At the PBEsol ΔSCF on r²SCAN+rVV10 geometries level, a surface Co atom (bonded to 9 Co, and to W of the adsorbate; level with the adsorbate-free surface's top heavy atom) beside the adsorbed product of the step WF5* → WF4* + F* (earlier: WF6 dissociates at its bond to F) on adsorbate-free Co(0001) (adsorbed at a surface density of 1.19 × 10¹⁴ per cm²) (remark: its lab check passed, but had no case like this; its calibration, in a metal, may not carry over; the product may have lower forms; about the mean of a spin-split line) shows a BE(Co 2p3/2) relative to the Fermi edge with single-line experimental calibration of 778.75 eV.

According to HSE06+D3(BJ), a near-interface hydrogen interstitial in a-SiO$_2$/ML-MoS$_2$ (0.4 Å deep on the ML MoS$_2$ side of interface 2, +1 charge state bonded to 1 O, -1 charge state bonded to 1 S) (remark: one site in one model; this method missed its lab check) has a Fermi contact coupling of 95Mo at the atom carrying the most spin, charge state 0 of 41.8 MHz.

According to r2SCAN, a Ga atom (bonded to 5 O at 1.88 to 2.02 Å) in amorphous In-Ga-O with In:Ga = 1:5 (quenched sample no. 4, free of defects) (remark: such values missed their lab check; a learned potential made the glass) has a gallium-71 quadrupolar coupling C_Q of -7.7 MHz and an asymmetry η$_Q$ of the quadrupole coupling tensor of 0.68.

At the RPBE//rev-vdW-DF2 level, the reaction CH3CH(CH2)OH* → CH3C(CH2)OH* + H* on Pt(111) shows an energy barrier for the surface reaction from the adsorbed initial state of 0.35 eV.

At the HSE06 on r²SCAN geometries level, a Zn atom (bonded to 4 O; to 5 O without the defect; 2.26 Å from the defect) at interstitial H (charge -1; as a hydroxyl; nearest metals Zn at 2.3 Å, Zn at 2.3 Å, Zn at 2.4 Å, Zn at 2.6 Å and Zn at 2.9 Å) in amorphous Ga-Zn-O with Ga:Zn = 1:5 (remark: such values missed their lab check; a learned potential made the glass; it may ionize in a larger cell; metals trap two of the electrons, and in HSE06 such forms are almost never as stable as charge +1; includes a lasting rearrangement of the glass) shows a ⁶⁷Zn quadrupolar coupling constant C_Q of 20.9 MHz.

At the PBE0-D3(BJ)/SMD//B3LYP-D4 level, the aqueous cleavage of the Si-Ge bond of Si(GeH3)(OH)2-GeH3 (a cluster model of SiGe) by HF (4 further explicit waters, etchant at 1 mol/L, associative path) (remark: this method missed its lab check; the change with temperature is unreliable; ωB97M-V's barriers for Ge and SiGe are far above those from measured etch rates) shows a log10 k (Eyring, per bond, k in s⁻¹, 80 °C, 1 M etchant) of 3.0.

At the HISS level, a Si dangling bond (backed by three O) with Al in place of the Si near the interface of SiO2 on Si0.5Ge0.5(001) strained to Si (3.2 Å into the amorphous SiO2 from interface 2) (remark: one site in one model; shallow levels aren't counted) shows a sole stable charge state within the Si$_{0.5}$Ge$_{0.5}$ band gap of 0.00 e.

According to LAK on r²SCAN geometries, a Ga atom (bonded to 5 O; to 6 O without the defect; 2.31 Å from the defect) at an O vacancy holding two H (charge 0; as two H on metals; the missing O was bonded to 1 In, 1 Ga and 2 Zn; nearest metals Zn at 1.9 Å, Zn at 2.0 Å, In at 2.2 Å, Ga at 2.3 Å and Ga at 3.6 Å) in amorphous InGaZnO_x (In/Ga/Zn molar ratio 1/4/1) (remark: such values missed their lab check; a learned potential made the glass; includes a lasting rearrangement of the glass) has a gallium-71 quadrupolar coupling C_Q of -9.2 MHz.

At the optB86b-vdW on r²SCAN geometries level, K migration by the vacancy mechanism in TiAl3 (I4/mmm) (on Al's site, paired with a vacancy of Al) (remark: the same calculation in r2SCAN missed its lab check) shows a diffusion activation energy at constant vacancy concentration of 0.71 eV.

According to RPBE//rev-vdW-DF2, the surface reaction MoOCl$_4$_ads → MoCl$_4$_ads + O_ads on Mo(321) with 7.2 × 10¹⁴ cm⁻² of preadsorbed CH$_3$ (surface cell area 1.11 nm²) (remark: the barrier may be too high, as the path starts above the reactants' lowest state; the layer rearranges into a higher form than its reference, and a lower one may exist; the search may have missed a lower arrangement of the layer; the clean surface's value is doubtful) has a transition-state destabilisation relative to the clean surface, both energies referenced to the gas (positive = less stable) of 6.05 eV.

According to rev-vdW-DF2, the band of the O-C stretch of CH3 bonded to O (mixed with the Si-O stretch of O bonded to Hf and Si; the 3rd highest in wavenumber of 3 such; 2 modes per cell) at the reacting site before the step O-H* + O-Hf(OMe)3* → (O)2Hf(OMe)2* + MeOH (earlier: Hf(OMe)4 monomer binds at O-H and loses OMe as MeOH) on amorphous SiO$_2$ with a surface OH density of 4.1 nm⁻² (cell area 1.5 nm²) (remark: such values missed their lab check in r2SCAN+rVV10; one small patch, and a learned potential made the glass) has an intensity-weighted centroid of the harmonic frequencies of 1007 cm^-1.

According to G0W0@ωB97X-D3(BJ)//ωB97X-D3(BJ), gaseous CuCl(NCMe) (name: (acetonitrile)chlorocopper) (remark: not checked against measurements) has a binding energy of occupied level 1 counted down from the HOMO, degenerate levels counted once of 8.8 eV, a binding energy of occupied level 2 counted down from the HOMO, degenerate levels counted once of 8.9 eV, a binding energy of occupied level 3 counted down from the HOMO, degenerate levels counted once of 9.8 eV, a binding energy of occupied level 4 counted down from the HOMO, degenerate levels counted once of 10.4 eV, a binding energy of occupied level 5 counted down from the HOMO, degenerate levels counted once of 11.0 eV and a binding energy of occupied level 6 counted down from the HOMO, degenerate levels counted once of 14.5 eV.

According to HSE06, the $\mathrm{Sr_{B}}$ defect in monoclinic Al$_7$BN$_8$ (Cm, no. 8) (alloy with ordered site occupancies) (remark: a charge may not be stable; the host's gap may be too narrow; not checked against measurements) has a (+/0) charge transition level above the VBM of 0.59 eV, a (+/0) charge transition level below the CBM of 4.45 eV, a (0/-) charge transition level above the VBM of 0.64 eV and a (0/-) charge transition level below the CBM of 4.41 eV.

At the HSE06 level, the ($\mathrm{Sr_{Hf}}$ + $\mathrm{Ta_{Hf}}$) complex in HZO (Pc, no. 7) (polar orthorhombic phase, Hf and Zr in alternate (001) planes, charge 0, spin 1/2, about C1 symmetry, nucleus: O with 1 O at 2.08 Å, 2 Zr at 2.20 to 2.33 Å and 2 Hf at 2.21 to 2.24 Å, 2.08 Å from the atom with the most spin) (remark: this charge is never the stable one) shows a p contribution to the site's PAW-sphere spin magnetisation of 0.308 electrons.

At the optB88-vdW//rev-vdW-DF2 level, the reaction CH3CH2OH* → CH3CHOH* + H* on Rh(111) precovered with 3.0 PF3 per nm² (1.01 nm² cell) (remark: the same calculation in rev-vdW-DF2 missed its lab check on clean surfaces' barriers) shows an energy barrier for the surface reaction from the adsorbed initial state of 0.74 eV, a reverse activation energy relative to the separately adsorbed products of 0.81 eV and a transition-state destabilisation relative to the clean surface, both energies referenced to the gas (positive = less stable) of -0.20 eV.

According to r²SCAN+rVV10//rev-vdW-DF2, the reaction Al(CH3CH(CH2)CH3)* + H* → Al* + CH3CH(CH3)CH3* on Al/Cu-terminated η2-CuAl(001) (axes b < c < a) (remark: this method puts whole depositions too far uphill) has a reaction energy relative to isolated adsorbed species, without coadsorbate interactions of -0.26 eV.